Calculated properties

Compound & Case & Theory & Remark & Result \\
\hline
three-step thermal ALD of Co on the Co(0001) surface with sequential CoH(PF3)4, O2 and NH3 exposures & doses: 10 Pa for 2 s then 100 Pa for 10 s then 100 Pa for 10 s, with 5 s purges & a mean-field microkinetic model on RPBE//rev-vdW-DF2 (worse than guessing on published processes) & this model missed its lab check; no growth of Co, with solid Co3O4 favoured; that may be false, as this functional puts deposition too far uphill & net Co growth per cycle (100 °C) 0.00 atoms/nm²; net Co growth per cycle (200 °C) 0.00 atoms/nm²; net Co growth per cycle (300 °C) 0.00 atoms/nm²; net Co growth per cycle (400 °C) 0.00 atoms/nm² \\
thermal ALD of CoSi2 on Si-terminated CoSi2(111) using CoH(PF3)4, SiCl4 and H2 in sequence & doses: 10 Pa for 2 s then 100 Pa for 10 s then 100 Pa for 10 s, with 5 s purges & a mean-field microkinetic model on optB88-vdW//rev-vdW-DF2 (worse than guessing on published processes) & this model missed its lab check; growth from the precursor alone may be false; unlimited, CVD-like growth from an endless supply of gas, off the film's composition; the precursor alone deposits more if its residues can form a compound & net Co growth per cycle (400 °C) 1.2 atoms/nm²; net Si growth per cycle (400 °C) 0.051 atoms/nm² \\